Simulation summary

Task: estimate the PBEsol result for Sr2BiNbO6 (I4/m) (under 7.5 GPa).
Answer: change in cell volume -5.039 %

Task: estimate the rev-vdW-DF2 result for Ti2SSe2Te (P3m1) ((0001) biaxial strain, ε = -3%).
Answer: out-of-plane strain ε⊥ for the (0001) orientation 1.401 %

Task: estimate the rev-vdW-DF2 result for CdSnS2 (P4mm).
Answer: formation energy per atom -0.37 eV/atom

Q: What does r2SCAN give for Ag3SnP7 (P21/m) ((001) biaxial strain, ε = +3%) (remark: doubtful)?
A: The average electron effective mass is 0.35 m₀.

Q: What does PBEsol give for Li2TaNbO6 (C2) (-0.5% uniaxial strain along [001])?
A: The cell volume per atom is 11.8 Å^3/atom.

Q: What does PBEsol give for IrSi (iridium monosilicide) (Pm-3m) (under 1.5 GPa) (remark: without LO-TO splitting)?
A: The highest phonon wavenumber at q = 0 (without LO–TO splitting) is 198 cm⁻¹.

Task: estimate the r2SCAN result for K5F3Cl2 (R-3m) (at 3 GPa).
Answer: harmonic average of the effective mass of holes over crystal directions 2.126 m₀

Q: What does PBE give for Mg2AsBr (R-3m)?
A: The cell volume per atom is 23.3 Å^3/atom.

Task: estimate the PBEsol result for Zr2TiN3 (P2/m).
Answer: formation energy per atom -2.15 eV/atom

Q: What does PBEsol give for wurtzite magnesium telluride (P63mc) ((0001) biaxial strain, ε = +1.2%)?
A: The static εr is 8.1.
Experiment gives unstrained MgTe (β, wurtzite, P63mc) a static permittivity of 6.1.

Q: What does revPBE+D3(BJ) give for Cd2BeSeTe2 (P3m1)?
A: The harmonic average of the effective mass of holes over crystal directions is 0.267 m₀.

Q: What does MACE-MPA-0 (machine-learned potential) give for Mn2Fe3Ni5 (P2/m) ((001) biaxial strain, ε = -3%)?
A: The cell volume per atom is 11.1 Å^3/atom.

Q: What does PET-OMat-S (machine-learned potential) give for Sc5N3P2 (R-3m) (remark: without LO-TO splitting)?
A: The highest phonon wavenumber at q = 0 (without LO–TO splitting) is 523 cm⁻¹.

Q: What does PBEsol give for a two-dimensional (2D) nanosheet of ordered FeS0.5Te0.5 (remark: doubtful: a missing or small moment may come from starting with too little spin, or none)?
A: The lattice parameter along the a axis is 3.655 Å, the cell parameter along the b axis is 7.250 Å, the nearest-neighbor distance averaged over all atoms is 2.201 Å and the vertical distance between the top and bottom atoms is 3.239 Å.

Task: estimate the PBEsol result for Si8CGe7 (Amm2) (+2% uniaxial strain along [100], other dimensions held).
Answer: density of electronic states g(E) within roughly 0.4 eV on either side of the Fermi level 0.086 states/eV per atom, strain energy Es 3.713 meV atom⁻¹ and longitudinal stress in uniaxial tension (+) or compression (−) 3.093 GPa

Task: estimate the r2SCAN result for Sr6V3FeO14 (Amm2).
Answer: maximum local spin moment 4.060 μB

Q: What does HSE06@PBE give for Na2TaNbO6 (Cm)?
A: The calculated band gap is 4.05 eV.

Task: estimate the PBE+U result for AgSbCrO4 (Imma).
Answer: cell volume per atom 13.9 Å^3/atom

Task: estimate the PBEsol result for YSc3InN5 (R3m) (+0.75% shear deformation between [1-100] and [0001]).
Answer: nearest-neighbor distance averaged over all atoms 2.265 Å, shortest In–neighbor distance in the first coordination shell 2.289 Å and d_max from In to its first coordination shell 2.336 Å

Q: What does PBEsol give for Ta2NbN3 (P-6) ((10-10) biaxial strain, ε = -1%) (remark: doubtful)?
A: The density of electronic states g(E) within roughly 0.2 eV on either side of the Fermi level is 0.105 states/eV per atom.

Task: estimate the rVV10 result for SnMoS2Se2 (Cm).
Answer: formation energy per atom -0.42 eV/atom

Task: estimate the PBEsol result for Lu2AlAs3 (P-6m2).
Answer: formation energy per atom -0.88 eV/atom

Q: What does LDA give for YI (yttrium monoiodide) (P-3m1)?
A: The density of electronic states g(E) within roughly 0.2 eV on either side of the Fermi level is 1.448 states/eV per atom and the average vF is 2.028 10⁵ m/s.

Task: estimate the mBJ result for ordered Ge0.5Si0.5O2 (P21) ((001) biaxial strain, ε = +0.75%).
Answer: calculated band gap 6.39 eV